Task: estimate the DFT (r2SCAN) result for LaRu2GeSi (I4mm) (at the lattice parameters of LaCo2GeSi).
Answer: calculated bandgap 0.00 eV

Q: What does DFT (PBEsol) give for Ca2HgNAs (P4/mmm) (at the lattice parameters of Ca2HgNSb)?
A: The calculated bandgap is 0.00 eV.

Task: estimate the r²SCAN+SOC result for NbGeAs (I4mm).
Answer: calculated bandgap 0.00 eV

Q: What does r²SCAN+SOC give for CdHg3Se3Te (R3m)?
A: The calculated bandgap is 0.00 eV.

Task: estimate the hybrid DFT (HSE06) result for ZrTe2 (zirconium ditelluride) (Fd-3m) (at the lattice parameters of TiTe2).
Answer: calculated bandgap 0.00 eV

Q: What does hybrid DFT (HSE06) give for RbAgHfF6 (P312) (at the lattice parameters of KAgHfF6)?
A: The calculated bandgap is 5.38 eV.

Q: What does SOGGA11-X give for AuCOBr (Pmmn)?
A: The calculated bandgap is 5.90 eV.

Q: What does DD-RSH-CAM give for KLiO (Cmce) (shear strain of +2.25% between the [100] and [010] directions)?
A: The calculated bandgap is 6.20 eV.

Task: estimate the DFT (PBEsol) result for Sr3AlIn2 (P4/mmm).
Answer: calculated bandgap 0.00 eV

Q: What does PBEsol+D3(BJ) give for InGa2Te2Se (Cm) (+1.5% biaxial strain in the (001) plane)?
A: The calculated bandgap is 0.88 eV.

Task: estimate the DFT (PBEsol) result for Zn3CoN (P4/mmm) (uniaxial strain ∥ [001]: -1%).
Answer: calculated bandgap 0.00 eV

Q: What does SG4 give for GaAl2P3 (Immm) (on the lattice of GaAl2As3)?
A: The calculated bandgap is 0.00 eV.